Calculated properties

When tetragonal Mo3Al5 (P4/mmm, no. 123) is calculated with PW91, the DOS within ~0.2 eV of E_F is 0.684 states/eV per atom.